Q: What does r²SCAN+rVV10 give for Ti-doped tetragonal Hf0.5Zr0.5O2 (P42/nmc) with 37.5% of the cation sites substituted (fully relaxed Ti12Hf10Zr10O64 supercell, one special quasi-random structure) (remark: the tetragonal cell is distorted, and is tetragonal only on average)?
A: The Born effective charge Z* of Ti (average) is 5.45 e, the Born effective charge Z* of Hf (average) is 5.42 e, the Born effective charge Z* of Zr (average) is 5.52 e and the Born effective charge Z* of O (average) is -2.73 e.

Q: What does r²SCAN+rVV10 give for Ti-doped polar orthorhombic HfO2 (Pca2₁) with Ti on 12.5% of cation sites (fully relaxed Hf28Ti4O64 supercell, one special quasi-random structure)?
A: The Born effective charge Z* of Ti (average) is 5.23 e, the Born effective charge Z* of Hf (average) is 5.26 e and the Born effective charge Z* of O (average) is -2.63 e.

Task: estimate the r²SCAN+rVV10 result for Ti-doped tetragonal Hf0.5Zr0.5O2 (P42/nmc) with 18.8% of the cation sites substituted (fully relaxed Hf13Zr13Ti6O64 supercell, one special quasi-random structure) (remark: the tetragonal cell is distorted, and is tetragonal only on average; the cell is held, and may deform if free).
Answer: Born effective charge Z* of Ti (average) 5.31 e, Born effective charge Z* of Hf (average) 5.34 e, Born effective charge Z* of Zr (average) 5.39 e and Born effective charge Z* of O (average) -2.68 e

Q: What does r²SCAN+rVV10 give for polar orthorhombic (Pca21) ZrO2 with Ti on 6.25% of the cation sites (stress-free, one quasi-random Zr30Ti2O64 cell)?
A: The Born effective charge Z* of Ti (average) is 5.30 e, the Born effective charge Z* of Zr (average) is 5.40 e and the Born effective charge Z* of O (average) is -2.69 e.

Task: estimate the r²SCAN+rVV10 result for ZrO2 with the monoclinic P21/c structure and 6.25% cationic substitution by Ti (on a (111) polar-phase template at -2% epitaxial strain, in its own energetically favored orientation, one Zr30Ti2O64 quasirandom configuration) (remark: the monoclinic phase is strongly distorted).
Answer: Born effective charge Z* of Ti (average) 5.30 e, Born effective charge Z* of Zr (average) 5.35 e and Born effective charge Z* of O (average) -2.67 e

Task: estimate the r²SCAN+rVV10 result for Ti-doped polar orthorhombic Hf0.5Zr0.5O2 (Pca2₁) with Ti on 6.25% of cation sites ((001) film, biaxial strain ε = -2%, one quasi-random cation arrangement in a Hf15Zr15Ti2O64 cell).
Answer: Born effective charge Z* of Ti (average) 5.20 e, Born effective charge Z* of Hf (average) 5.28 e, Born effective charge Z* of Zr (average) 5.36 e and Born effective charge Z* of O (average) -2.66 e

Task: estimate the r²SCAN+rVV10 result for Ti-doped tetragonal HfO2 (P42/nmc) with 6.25% of the cation sites substituted (fully relaxed Hf30Ti2O64 supercell, one special quasi-random structure) (remark: the tetragonal cell is distorted, and is tetragonal only on average; the cell is held, and may deform if free).
Answer: Born effective charge Z* of Ti (average) 5.04 e, Born effective charge Z* of Hf (average) 5.27 e and Born effective charge Z* of O (average) -2.63 e

Task: estimate the r²SCAN+rVV10 result for tetragonal (P42/nmc) HfO2 with Ti on 6.25% of the cation sites (clamped to the polar phase's (111) plane at -2% biaxial strain, in its own lowest orientation, one quasi-random Hf30Ti2O64 cell) (remark: the tetragonal cell is distorted, and is tetragonal only on average).
Answer: Born effective charge Z* of Ti (average) 4.92 e, Born effective charge Z* of Hf (average) 5.12 e and Born effective charge Z* of O (average) -2.55 e

Q: What does r²SCAN+rVV10 give for Ti-doped tetragonal Hf0.5Zr0.5O2 (P42/nmc) with 3.12% of the cation sites substituted (fully relaxed Zr16Hf15TiO64 supercell, one special quasi-random structure)?
A: The Born effective charge Z* of Ti (average) is 4.98 e, the Born effective charge Z* of Hf (average) is 5.33 e, the Born effective charge Z* of Zr (average) is 5.41 e and the Born effective charge Z* of O (average) is -2.68 e.

Task: estimate the r²SCAN+rVV10 result for Hf0.5Zr0.5O2 with the monoclinic P21/c structure and 9.38% cationic substitution by Ti (fully relaxed Zr15Hf14Ti3O64 supercell, one special quasi-random structure).
Answer: Born effective charge Z* of Ti (average) 5.12 e, Born effective charge Z* of Hf (average) 5.23 e, Born effective charge Z* of Zr (average) 5.29 e and Born effective charge Z* of O (average) -2.62 e

Q: What does r²SCAN+rVV10 give for monoclinic (P21/c) ZrO2 with Ti on 9.38% of the cation sites (stress-free, one quasi-random Zr29Ti3O64 cell)?
A: The Born effective charge Z* of Ti (average) is 5.16 e, the Born effective charge Z* of Zr (average) is 5.33 e and the Born effective charge Z* of O (average) is -2.66 e.

Task: estimate the r²SCAN+rVV10 result for HfO2 with the monoclinic P21/c structure and 37.5% cationic substitution by Ti (fully relaxed Hf20Ti12O64 supercell, one special quasi-random structure).
Answer: Born effective charge Z* of Ti (average) 5.17 e, Born effective charge Z* of Hf (average) 5.31 e and Born effective charge Z* of O (average) -2.63 e

Q: What does r²SCAN+rVV10 give for HfO2 with the monoclinic P21/c structure and 18.8% cationic substitution by Ti (fully relaxed Hf26Ti6O64 supercell, one special quasi-random structure)?
A: The Born effective charge Z* of Ti (average) is 5.07 e, the Born effective charge Z* of Hf (average) is 5.22 e and the Born effective charge Z* of O (average) is -2.59 e.

Task: estimate the r²SCAN+rVV10 result for Ti-doped tetragonal ZrO2 (P42/nmc) with 18.8% of the cation sites substituted (fully relaxed Zr26Ti6O64 supercell, one special quasi-random structure) (remark: the tetragonal cell is distorted, and is tetragonal only on average).
Answer: Born effective charge Z* of Ti (average) 5.35 e, Born effective charge Z* of Zr (average) 5.47 e and Born effective charge Z* of O (average) -2.72 e